Simulation summary

LDA predicts that RbKTiCl6 (space group F-43m) has an enthalpy of formation of -2.16 eV per atom.
HSE06 gives a neutral W-on-Se antisite in WMoS2Se2 (space group P-6m2) (24-atom cell) (remark: doubtful) a total magnetic moment per cell of 0.500 μB and a highest spin moment of any atom of 0.605 μB.
r2SCAN predicts that TiNbB2 (space group Amm2) has a unit-cell parameter a of 3.096 angstrom, a b-axis length of 3.286 angstrom and a lattice parameter c of 8.647 angstrom.
PBE gives a substitutional titanium impurity at the tantalum site in Ag1 Na1 S6 Ta2 (space group C2/m) (1 out of 6) a unit-cell parameter a of 14.44 angstrom, a b-axis length of 3.414 angstrom, a lattice parameter c of 7.849 angstrom, a mean distance between the dopant and its 8 nearest neighbours of 2.570 angstrom and a volumetric strain based on volume per atom of -0.740 %.
PBEsol predicts that N substituting for O (3-fold site) in M'-YTaO4 (space group P2/c) (1 in 16) has a total magnetic moment per cell of 0.999 μB.
PBEsol predicts that a neutral gallium vacancy (site 1 of 2) in Al1 Ga1 In1 N3 (space group P3m1) (calculated in a cell of 36 atoms) (remark: doubtful: the moment doesn't fit the electron count, so bands are partly filled on this k-mesh) has a total magnetic moment per cell of 2.169 μB and a highest spin moment of any atom of 0.386 μB.
PET-OMAD-S (machine-learned potential) gives a (101)-oriented surface of gamma TiAl (13.9 Å thick film) a surface energy per unit area of 1.82 J/m^2.
PBEsol predicts that TiVGe2 (space group Imm2) has a unit-cell parameter a of 3.173 angstrom, a b-axis length of 7.943 angstrom, a lattice parameter c of 4.718 angstrom, a ρ of 6.817 g cm⁻³, a mean NN distance of 2.583 angstrom and a shortest nearest-neighbor distance of 2.562 angstrom.
r2SCAN predicts that a (0001)-oriented surface of hexagonal CrSi2 (8.5 Å thick film) (remark: doubtful: it includes the strain energy of another functional's geometry) has a surface energy per unit area of 2.01 J/m^2.
SevenNet-l3i5 (machine-learned potential) gives a (10-10)-oriented surface of hexagonal BaCl2 (6.9 Å thick film) a surface energy per unit area of 0.21 J/m^2.
rev-vdW-DF2 gives a substitutional selenium impurity at the arsenic site in As1 I1 Rh1 (space group P3m1) (1 out of 9) (remark: doubtful: it includes the strain energy of another functional's geometry) an energy of substitution of -0.46 eV.
SevenNet-l3i5 (machine-learned potential) gives CdZn3S2O2 (space group Amm2) a Hill shear modulus of 21.26 GPa, a polycrystalline Young's modulus (Hill) of 58.10 GPa, a maximum phonon frequency at Γ (simulation cell) of 494.5 cm⁻¹ and an excess enthalpy over a mechanical mixture of Amm2 CdZn3O4 and Amm2 CdZn3S4 of 21.42 meV/atom.